Calculated properties

[r2SCAN meta-GGA] Sc2MgCu (P4/mmm, No. 123): reflectance (450 nm) = 46 %, reflectance (550 nm) = 59 %, reflectance (633 nm) = 59 %, reflectance (650 nm) = 59 %
[r2SCAN meta-GGA] Sc5Ni4Si6 (Immm, No. 71): reflectance (450 nm) = 46 %, reflectance (550 nm) = 51 %, reflectance (633 nm) = 50 %, reflectance (650 nm) = 49 %
[r2SCAN meta-GGA] NiRhIr (Imm2, No. 44): reflectance (450 nm) = 74 %, reflectance (550 nm) = 77 %, reflectance (633 nm) = 79 %, reflectance (650 nm) = 79 %
[r2SCAN meta-GGA] Y2CoAl4Si2 (I4/mmm): reflectance (450 nm) = 44 %, reflectance (550 nm) = 45 %, reflectance (633 nm) = 46 %, reflectance (650 nm) = 46 %
[r2SCAN meta-GGA] Ce2VWN6 (P2_1/c, No. 14): reflectance (450 nm) = 43 %, reflectance (550 nm) = 47 %, reflectance (633 nm) = 47 %, reflectance (650 nm) = 47 %
[r2SCAN meta-GGA] Ti2TaC2 (C2/c, No. 15): reflectance (450 nm) = 43 %, reflectance (550 nm) = 49 %, reflectance (633 nm) = 52 %, reflectance (650 nm) = 51 %
[r2SCAN meta-GGA] UVC2 (Pnma, No. 62): reflectance (450 nm) = 47 %, reflectance (550 nm) = 46 %, reflectance (633 nm) = 48 %, reflectance (650 nm) = 49 %
[r2SCAN meta-GGA] Ti3GaN (Pm-3m, No. 221): reflectance (450 nm) = 56 %, reflectance (550 nm) = 51 %, reflectance (633 nm) = 49 %, reflectance (650 nm) = 47 %